Computed values

Calculations on the lutetium niobium nitride LuNbN2 [P6_3/mmc] with r2SCAN meta-GGA yield a Pugh's ductility index (B/G) of 1.39, a longitudinal elastic wave velocity (vl) of 6.96 km/s, a transverse acoustic velocity of 4.21 km/s, an average sound speed v_avg of 4.65 km/s, a θD of 611 K and a minimum lattice thermal conductivity of 1.7 W/mK. With r2SCAN meta-GGA, we obtain for Mg5NiPt6 intermetallic [Immm] (remark: metallic, and in good metals electrons carry most of the heat) a Pugh's ductility index (B/G) of 2.26, a longitudinal elastic wave velocity (vl) of 4.36 km/s, a transverse acoustic velocity of 2.30 km/s, an average sound speed v_avg of 2.57 km/s, a θD of 310 K and a minimum lattice thermal conductivity of 0.82 W/mK.